DFT results

crystal, symmetry, case, theory, remark, surface energy per unit area [J/m²]
Ti₂Ta₂Nb₂C₃ (001), C2/m, 21.7 Å thick film, r2SCAN, doubtful: it includes the strain energy of another functional's geometry, 2.56
Ti₂Ru₃Sb₂ (112̄0), R3m, 10.9 Å thick film, SevenNet-0 (machine-learned potential), -, 1.00
B₂PSb (112̄0), R3m, 3.5 Å thick film, HSE06, doubtful: it includes the strain energy of another functional's geometry, 0.89
Nb₂Fe (100), I4/mmm, 7.8 Å thick film, N12, doubtful: it includes the strain energy of another functional's geometry, 2.82
Ge₅Te₆ (110), C2/m, 5.8 Å thick film, PET-OMAD-S (machine-learned potential), -, 0.24
CuSnSbSe₃ (010), P2₁/m, 4.0 Å thick film, HSE12s, doubtful: it includes the strain energy of another functional's geometry, 0.15
SrAg₂SbAs (100), P4/nmm, 11.5 Å thick film, PET-MAD-S 1.6 (machine-learned potential), -, 0.63
BiAsSe, Pnma, "(110) surface, 7.0 Å film", PBEsol, -, 0.43
TiCu₂Ga (110), Fm3̄m, 6.3 Å thick film, r²SCAN+D3(BJ)-ATM, -, 2.03
Ru₂RhNi₂Al₅ (110), P4mm, 8.4 Å thick film, HSE06, doubtful: it includes the strain energy of another functional's geometry, 2.15
scandium vanadate (ScVO₄), P2/c, "(010) surface, 5.2 Å thick film", MS1, doubtful: it includes the strain energy of another functional's geometry, 0.18
Pb₂CdSnTe₄ (110), P4mm, 12.6 Å thick film, PBEsol, -, 0.20
TiTaW (112̄0), P3m1, 6.8 Å thick film, r²SCAN+D3(BJ), -, 3.10
LaSc₅Zn₄ (101), P4/mmm, 13.1 Å thick film, r²SCAN+SOC, doubtful: it includes the strain energy of another functional's geometry, 1.43
HfIrCoIn (110), F4̄3m, 6.7 Å thick film, SevenNet-l3i5 (machine-learned potential), -, 1.24
CaMgLa₂ (110), P4mm, 5.2 Å thick film, MACE-MPA-0 (machine-learned potential), -, 0.58
YSc₂Cu (110), Cmcm, 12.7 Å thick film, PBEsol, -, 1.44
ZrPdAg (112̄0), P6₃/mmc, 9.4 Å thick film, HSE12s, doubtful: it includes the strain energy of another functional's geometry, 1.44
Ca3IrSn3, C2/m, "(110) surface, 8.4 Å film", r2SCAN, -, 0.89
Y₄RuIr₂ (101̄1), R3̄m, 8.1 Å thick film, BLYP, doubtful: it includes the strain energy of another functional's geometry, 1.14
CaZn2Bi2, P-3m1, "(11-20) surface, 9.1 Å film", r²SCAN+SOC, doubtful: it includes the strain energy of another functional's geometry, 0.40
TiAlN, I-4m2, "(100) surface, 6.2 Å film", r2SCAN, -, 1.13
V₅RuFe₄ (101), P4/mmm, 8.5 Å thick film, MACE-MPA-0 (machine-learned potential), -, 2.83
MoPd₃ (100), I4/mmm, 3.8 Å thick film, PBEsol, -, 2.26
BaAgBi (100), P4/nmm, 5.0 Å thick film, PBEsol, -, 0.59
ScIrSn, P-62m, "(10-10) surface, 13.0 Å film", PET-MAD-S 1.6 (machine-learned potential), -, 1.69
Ta₂Nb₅ (0001), R3̄m, 13.3 Å thick film, MACE-MPA-0 (machine-learned potential), -, 2.78
β-sodium gallate (010), -, 10.8 Å thick film, SevenNet-0 (machine-learned potential), -, 1.02
ZnAl₃ (110), P4/mmm, 10.0 Å thick film, PET-OMat-S (machine-learned potential), -, 0.86
Ba₃Sr₃Ca (0001), P6₃/m, 6.9 Å thick film, HSE06, doubtful: it includes the strain energy of another functional's geometry, 0.32
La₃AgO₆ (110), P2/m, 12.7 Å thick film, r2SCAN, -, 0.76
LaIrAl₃ (100), I4mm, 10.7 Å thick film, HSE06, doubtful: it includes the strain energy of another functional's geometry, 1.42